Within r2SCAN, Ag$_{3}$InGa$_{9}$ intermetallic [C2/m] is found to have an abs. cross section per particle volume (small sphere in water, 400–700 nm) of 5.4 μm²/μm³ and an abs. cross section per particle volume (small sphere in water, 700–1350 nm) of 1.3 μm²/μm³.

Zr$_{8}$Bi intermetallic [I4/mmm] was studied in r2SCAN, where its hyperbolic spectral bandwidth Δ(ħω) equals 0.00 eV and its average interband contribution to Im(ε) in the 800–2500 nm range equals 53.

gadolinium gold selenide (GdAuSe$_{2}$) [P$\bar{4}$2$_{1}$m] was studied in r²SCAN shifted to the HSE06 gap, where its long-wavelength refractive index equals 3.08, its high-frequency relative permittivity equals 9.47, its n(589 nm) equals 3.56, its long-wavelength Δn equals 0.194, its birefringence at 589 nm equals 0.142 and its direct absorption onset at α = 1 μm⁻¹ equals 1.36 eV.

La$_{2}$IrSn intermetallic [Cmcm] was studied in r2SCAN, where its Re ε$_{r}$ at 633 nm wavelength equals 2.3 and its imaginary part of the dielectric function at 633 nm equals 13.

Within HSE06, Ba3Sn2O7 [Cmmm] is found to have a theoretical electronic band gap of 3.52 eV.

platinum gallium tantalum oxide (PtGaTaO$_{6}$) [P4$_{2}$nm] was studied in r2SCAN, where its incompressibility equals 243 GPa.

Within r2SCAN, La$_{2}$PtCuSn$_{4}$ intermetallic [Amm2] is found to have a hyperbolic spectral bandwidth Δ(ħω) of 0.00 eV and an average interband contribution to Im(ε) in the 800–2500 nm range of 36.

SmRu2 [Fd-3m] was studied in r2SCAN, where its CIE 1976 lightness equals 87, its color coordinate a* equals 3, its CIE 1976 b* coordinate equals 4 and its chroma C* equals 5.

Within r2SCAN, copper platinum selenide (CuPt$_{2}$Se$_{4}$) [P2/m] is found to have a bare plasma frequency ω$_{pl}$ of 0.38 eV, a root mean square (RMS) electron velocity on the Fermi surface of 2.24 ×10⁵ m/s, a ρλ of 848 ×10⁻¹⁶ Ω m², a minimum plasma frequency of 0.33 eV, a largest principal value of ω$_{p}$ of 0.41 eV and a figure of merit ρλ along the optimal transport axis of 665 ×10⁻¹⁶ Ω m².

Within HSE06, cesium sodium mercury fluoride (Cs$_{4}$NaHg$_{3}$F$_{12}$) [Im$\bar{3}$m] is found to have a theoretical electronic band gap of 0.00 eV.

Mn$_{2}$Fe intermetallic [P$\bar{6}$2m] was studied in r2SCAN, where its d$_{NN}$(Mn–Fe) equals 2.56 Å, its NN Fe–Fe separation equals 2.63 Å and its NN Mn–Mn separation equals 2.63 Å.

C10H24CoN2O16S2 [P-1] was studied in r²SCAN+U+rVV10, where its volume equals 8.7 Å3/atom.

lanthanum zinc gallium germanide (La$_{2}$Zn$_{4}$Ga$_{3}$Ge) [P$\bar{4}$m2] was studied in r2SCAN, where its interband imaginary permittivity ε″ at 0.5 eV equals 93, its interband imaginary permittivity ε″ at 0.75 eV equals 51, its interband imaginary permittivity ε″ at 1 eV equals 29, its interband imaginary permittivity ε″ at 1.25 eV equals 25, its interband imaginary permittivity ε″ at 1.5 eV equals 24 and its interband imaginary permittivity ε″ at 2 eV equals 27.

Within r²SCAN+U, NaInNpCl6 [P-31c] is found to have a formation energy per atom of -1.86 eV per atom.

Cu$_{3}$Si (tricopper silicide) [Imm2] was studied in r2SCAN, where its Re ε$_{r}$ at 633 nm wavelength equals -6.4 and its imaginary part of the dielectric function at 633 nm equals 23.

scandium nickel germanide (Sc$_{2}$Ni$_{3}$Ge) [R$\bar{3}$m] was studied in r2SCAN, where its reflectance dip wavelength equals 430 nm and its reflectivity at the dip equals 43 %.

Within r2SCAN, CdReO$_{4}$Cl [C2/m] is found to have an average partial charge on cadmium by Bader partitioning of 1.39 e, an average partial charge on rhenium by Bader partitioning of 2.97 e, an average partial charge on oxygen by Bader partitioning of -0.94 e and an average partial charge on chlorine by Bader partitioning of -0.61 e.

InTa4Te8 [F-43m] was studied in r²SCAN+rVV10, where its formation energy per atom equals -0.40 eV per atom.

Within r2SCAN, FePd3Au [C2/c] is found to have a Fe 3d electron count per atom (filled states) of 6.4, an occupied Fe 3d band center relative to the Fermi level of -3.85 eV, a Pd 4d electron count per atom (filled states) of 9.4, an occupied Pd 4d band center relative to the Fermi level of -2.70 eV, an Au 5d electron count per atom (filled states) of 9.7 and an occupied Au 5d band center relative to the Fermi level of -4.59 eV.

Within r²SCAN+rVV10 shifted to the HSE06 gap, rubidium thallium bromide (Rb$_{2}$Tl$_{3}$Br$_{5}$) [C2/m] is found to have a long-wavelength refractive index of 1.94, a high-frequency relative permittivity of 3.78, a n(589 nm) of 2.02, a long-wavelength Δn of 0.115, a birefringence at 589 nm of 0.135 and an Abbe coefficient of 17.

K2ScUSe4 [P2/m] was studied in r²SCAN+rVV10, where its largest sphere-integrated spin magnetisation equals 2.59 μB.

scandium hafnium titanium arsenide (ScHfTi$_{2}$As$_{2}$) [I4mm] was studied in r2SCAN, where its scandium 3d density of states at the Fermi energy per eV per scandium atom equals 0.35, its hafnium 5d density of states at the Fermi energy per eV per hafnium atom equals 0.57, its titanium 3d density of states at the Fermi energy per eV per titanium atom equals 0.67, its arsenic 4s density of states at the Fermi energy per eV per arsenic atom equals 0.004 and its arsenic 4p density of states at the Fermi energy per eV per arsenic atom equals 0.042.

Within r2SCAN, ScRhPtGa intermetallic [I$\bar{4}$m2] is found to have a Ga 4s electron count per atom (filled states) of 1.2, an occupied Ga 4s band center relative to the Fermi level of -7.30 eV, a Ga 4p electron count per atom (filled states) of 2.3 and an occupied Ga 4p band center relative to the Fermi level of -3.82 eV.

K2NpTiO6 [Fm-3m] was studied in r2SCAN, where its theoretical electronic band gap equals 1.91 eV.